We ran HSE on BaAs2 (Pc) and found that its computed min. direct gap is 0.85 eV.